Calculated properties

When an In atom (bonded to 6 O at 2.12 to 2.27 Å) in InGaZnO4 (amorphous) (defect-free, quenched sample 8) is calculated with r²SCAN with semicore states (remark: such values missed their lab check, which had only other elements; a learned potential made the glass), the indium-115 quadrupolar coupling C_Q is -185 MHz.